tetragonal TiPd5Sb (P4/mmm); DFT-LDA; density of states within about 0.2 eV of the Fermi level: 0.629 states/eV per atom
BaMgF4 (Cmcm); r2SCAN meta-GGA; formation energy: -4.01 eV/atom